Simulation summary

With r2SCAN meta-GGA, we obtain for LaCuO₂ in P6₃/mmc, no. 194 a wavenumber of the lowest-lying optical phonon at the Brillouin zone centre (negative if imaginary) of 30.36 1/cm, a direction-averaged optical dielectric constant of 4.569, an orientationally averaged refractive index in the long-wavelength limit of 2.138 and a n_e − n_o of -0.134.
Calculations on Li₂CdGeSe₂Te₂ in Fmm2, no. 42 with GGA-PBEsol yield a wavenumber of the lowest-lying optical phonon at the Brillouin zone centre (negative if imaginary) of 37.60 1/cm.
With GGA-PBEsol, we obtain for ordered Ta₀.₅Nb₀.₅N in Pmm2, no. 25 a wavenumber of the lowest-lying optical phonon at the Brillouin zone centre (negative if imaginary) of 125.8 1/cm.
Calculations on Zr₃S₂Se₄ in P3̄m1, no. 164 with rVV10 yield a wavenumber of the lowest-lying optical phonon at the Brillouin zone centre (negative if imaginary) of 22.47 1/cm.
With r2SCAN meta-GGA, we obtain for Sr₃InO in Pm3̄m, no. 221 (+2% biaxial strain in the (001) plane, other dimensions held) a wavenumber of the lowest-lying optical phonon at the Brillouin zone centre (negative if imaginary) of 79.11 1/cm, a basal-plane ρ_e-ph at room temperature of 71.73 μΩ·cm, a ρ_ph(300 K) along c of 66.65 μΩ·cm, an electron-phonon mass enhancement parameter λ of 0.466 and an electron mean free path at room temperature of 4.101 nm.
With PET-OMat-S (machine-learned potential), we obtain for SrAg₄Sb₂ in R3̄m, no. 166 (+1% uniaxial strain along [11-20]) a wavenumber of the lowest-lying optical phonon at the Brillouin zone centre (negative if imaginary) of 40.40 1/cm.
Calculations on B₃N₂As in P3m1, no. 156 (on the lattice of B3N2P) with GGA-PBEsol yield a wavenumber of the lowest-lying optical phonon at the Brillouin zone centre (negative if imaginary) of 170.2 1/cm.
Calculations on Nb₅In in P4/mmm, no. 123 (+3.6% biaxial strain in the (001) plane, other dimensions held) with GGA-PBEsol yield a wavenumber of the lowest-lying optical phonon at the Brillouin zone centre (negative if imaginary) of 85.39 1/cm.